Computed values

1. Ta8B11 [Cmcm]: r2SCAN atomic volume 10.2 A^3/atom
2. Ag₂HgSnTeSe₃ [Cm]: r²SCAN+rVV10 atomic volume 28.9 A^3/atom
3. Ni₂Sn [P6₃/mmc]: r2SCAN ΔE_f -0.09 eV per atom
4. Zr₃N₄ [C2/m], non-spin-polarized: r2SCAN ΔE_f -1.79 eV per atom
5. Ge₂SeS [P2₁/m], copper in an interstitial position (Cuᵢ): the study of a defect in DD-RSH-CAM (on r²SCAN+rVV10's structures) DD-RSH-CAM donor transition level below the conduction band minimum 0.68 eV, defect acceptor level above the VBM (DD-RSH-CAM) 0.93 eV, DD-RSH-CAM depth of the defect's deepest level from the nearer band edge 0.68 eV
6. Ca₂Mn₃O₈ (100) surface [C2/m]: HSE06, as a correction to r²SCAN+U+rVV10 HSE06 ionization potential 3.90 eV, depth of the HSE06 conduction band minimum below the vacuum level 0.53 eV
7. NaCuHf₂Se₅ [Cmcm]: DD-r²SCANH with spin-orbit coupling calculated electronic band gap 1.29 eV
8. BiPdSe (100) surface [P2₁3]: BEEF-vdW, on RPBE's structures adsorption energy ΔE_O calculated with the BEEF-vdW functional 1.54 eV, ΔE_CO* (BEEF-vdW) -0.50 eV, ΔΔE_ads(O − CO) from DFT with BEEF-vdW 2.04 eV